Computed values

Cu (space group Fm-3m), Co-F pair (Co on Cu's site and F on Cu's site), 108-site supercell, 2.12 Å apart, on lattice sites 2.53 Å apart, sharing 2 host neighbours
functional: r²SCAN
remark: a lower filling of the d orbitals may be missing
Co magnetic moment: 1.88 Bohr magnetons
F magnetic moment: 0.01 Bohr magnetons